First-principles data

AgGa$_2$S$_3$I (No. 8)
functional: r2SCAN+rVV10
density: 4.62 g/cm³
energy above the convex hull of competing phases: 24 meV/atom
crystal binding energy relative to isolated atoms: 3.48 eV per atom

Ca$_2$SbI (No. 166)
functional: r2SCAN+rVV10
density: 4.00 g/cm³
energy above the convex hull of competing phases: 14 meV/atom
crystal binding energy relative to isolated atoms: 3.65 eV per atom

SrAg2Sn2 (I4/mmm)
functional: r2SCAN
density: 7.00 g/cm³
energy above the convex hull of competing phases: -13 meV/atom
crystal binding energy relative to isolated atoms: 3.19 eV per atom
DOS at the Fermi level: 0.32 per eV per atom

Ca2AsBr (R-3m)
functional: r2SCAN+rVV10
density: 3.51 g/cm³
crystal binding energy relative to isolated atoms: 4.05 eV per atom